| compound | symmetry | method | net spin moment [Bohr magnetons per atom] |
|---|---|---|---|
| Pu₄PaO₁₀ | I4/m | r2SCAN meta-GGA | 1.13 |
| Co₂BaS₃ | Cmcm | r2SCAN meta-GGA | 0.00 |
| NpUSr₂S₆ | P2₁/c | r2SCAN+rVV10 | 0.50 |
| SnSc₂CoO₆ | R3 | r2SCAN+U | 0.00 |
| CoFe₆Si | P4/mmm | r2SCAN meta-GGA | 2.12 |
| MnFeGa | P63/mmc | r2SCAN meta-GGA | 2.00 |
| In₂Hf₆N | P3̄m1 | r2SCAN meta-GGA | 0.14 |
| VTaS | P2₁/c | r2SCAN meta-GGA | 0.00 |
| CrFeNi3 | C2/m | r2SCAN meta-GGA | 0.00 |
| V12Al3As | Pmmm | r2SCAN meta-GGA | 0.00 |
| AgSc₂La | P4mm | r2SCAN meta-GGA | 0.36 |
| MnPaGe2O8 | I-4m2 | r2SCAN+U | 0.33 |